DFT results

* Cs2La2ThTi2O10 (I4/mmm): r²SCAN shear modulus 41 GPa, Young's modulus 102 GPa